Calculated properties

Compound  Space group  Case  Method  Remark  Result
Ni2Al  P-3m1, No. 164  -  AM05  -  density of states within about 0.2 eV of the Fermi level 0.575 states/eV per atom
NbW3S4Se4  Pm, No. 6  uniaxial strain ε = -1.5% along [010]  r2SCAN+D3(BJ)  -  density of states within about 0.4 eV of the Fermi level 0.237 states/eV per atom; energy relative to the unstrained cell 2.926 meV/atom; uniaxial stress, positive in tension -3.186 GPa
Ti2Si3C5  P3m1  at 10 GPa  DFT-r2SCAN  -  mean electronic relative permittivity 10.32; long-wavelength refractive index (mean over directions) 3.212
ordered Hf0.25Ti0.75Si  Pm, No. 6  (001) biaxial strain, ε = +3%  TPSS  -  density of states within about 0.2 eV of the Fermi level 0.314 states/eV per atom
MgY2O4  I4/mmm, No. 139  under 2 GPa  LAK  -  calculated smallest direct gap 3.750 eV
TiS2  -  ultrathin sheet, fixed VS2 cell  DFT-r2SCAN  doubtful  density of states within about 0.2 eV of the Fermi level 0.189 states/eV per atom
WRuIrCo  Pmmm, No. 47  fixed NbRuIrCo cell  LAK  -  net magnetic moment 0.40 μB/atom
WSnS4  Pmma  +1% uniaxial strain along [010], other dimensions held  DFT (LDA)  doubtful  density of states within about 0.4 eV of the Fermi level 0.323 states/eV per atom